Mo4Cr3 intermetallic (I4/mmm, tetragonal), Sb atom occupying a Cr lattice site (8-fold site), site fraction 1/15; GGA-PBEsol; density of states within about 0.4 eV of the Fermi level 0.815 states/eV per atom
Ti3Pt (Pm-3n); BEEF-vdW; density of states within about 0.4 eV of the Fermi level 1.285 states/eV per atom
Ti3FeIr2 intermetallic (P4/mmm, tetragonal), Mg atom occupying a Ti lattice site (13-fold site), 16.7% Mg doping; LDA; density of states within about 0.4 eV of the Fermi level 0.698 states/eV per atom
Zr2AsN (P4/mmm, tetragonal); GGA-PBEsol; density of states within about 0.4 eV of the Fermi level 0.444 states/eV per atom; highest zone-centre vibration of the computed cell 361.8 cm⁻¹